Simulation summary

According to r2SCAN meta-GGA, an O atom (bonded to 2 In and 1 Ga; 3.44 Å from the defect) at an O vacancy (charge +2; the missing O was bonded to 2 Ga and 1 Zn; nearest metals Ga at 1.6 Å, Zn at 1.9 Å, Zn at 2.5 Å, Ga at 2.8 Å and Zn at 3.1 Å) in InGaZnO4 in the amorphous state (remark: not checked against measurements; a learned potential made the glass; includes a lasting rearrangement of the glass; without the cell's charged background, about 0.2 eV higher per unit of positive charge; with the core hole its sign may differ) has an initial-state O 1s binding-energy shift (relative to its element's mean in the defect-free film) of -0.11 eV and an initial-state O 1s binding-energy shift (relative to the same atom without the defect) of 0.24 eV.